Calculated properties

When As vacancy in chalcopyrite ZnSiAs2 [I-42d] is calculated with DD-RSH-CAM, the (0/+) thermodynamic transition level above the valence band edge is 0.58 eV, the (0/+) thermodynamic transition level below the conduction band edge is 1.19 eV, the (−/0) thermodynamic transition level above the valence band edge is 0.67 eV, the (−/0) thermodynamic transition level below the conduction band edge is 1.10 eV, the (2−/−) thermodynamic transition level above the valence band edge is 1.68 eV and the (2−/−) thermodynamic transition level below the conduction band edge is 0.08 eV.